Q: What does r2SCAN on HSE06 geometries give for a vacancy on the B sublattice (V_{B}) in h-boron nitride in P63/mmc (at the measured lattice, charge 0, spin 1/2, about C2v symmetry, nucleus: B with 3 N at 1.40 to 1.45 Å, 1.4 Å from the atom with the most spin, mean of 2 alike) (remark: may be spin-contaminated; in a test radical the isotropic part was over 25% off the all-electron value)?
A: The a_iso(¹¹B) is -15.8 MHz and the b(¹¹B) (A∥ = a + 2b) is 6.91 MHz.